First-principles data

We ran r2SCAN meta-GGA on the (001) surface of Pt3Ge2Si2 (C2/m) (10.0 Å film) and found that its work function is 4.64 eV.
When the (0001) surface of Sr3IrN3 (P63/m) (13.1 Å film) is calculated with PET-MAD-S 1.6 (machine-learned potential), the surface energy is 0.72 J/m2.
We ran HSE06+D3(BJ) on a two-dimensional crystal of monoclinic Zr3S2Se4 (C2/m) (1L) (remark: doubtful: it includes the strain energy of another functional's geometry) and found that its formation energy is -1.49 eV/atom.
When CaAu6Zn6 (P6/mmm) is calculated with r2SCAN+SOC, the density of states within about 0.4 eV of the Fermi level is 0.320 states/eV per atom.
We ran r2SCAN meta-GGA on the (010) surface of Cd4HgS4Te (Cm) (4.2 Å film) and found that its theoretical band gap is 2.27 eV.
When Sc2Te3 (R-3) is calculated with WC, the formation energy is -1.26 eV/atom.
When Ge substituting for B in a sheet of AgBSe2 (1 in 8) is calculated with mBEEF (remark: doubtful: it includes the strain energy of another functional's geometry), the substitution energy is 0.63 eV.
We ran HSEsol on Ni_Pt (14-fold site) in rhombohedral Mg4Pt3 (R-3m) (1 of 12 replaced) and found that its density of states within about 0.4 eV of the Fermi level is 0.282 states/eV per atom.
When monoclinic GdGa3O6 (C2/m) is calculated with HSE06 hybrid DFT, the net magnetic moment is 0.70 μB/atom.
When the rhombohedral PtNi2Si4 (11-20) surface (R-3m) (d_slab = 5.5 Å) is calculated with DFT (PBEsol), the work function is 4.96 eV.
When monoclinic Y2Rh2Zn (C2/c) is calculated with DFT (PBEsol), the volume is 19.3 Å³/atom.
When W_Pd (4-fold site) in trigonal Pd2Si (P31m) (1 of 18 replaced) is calculated with PET-MAD-S 1.6 (machine-learned potential), the substitution energy is 2.56 eV.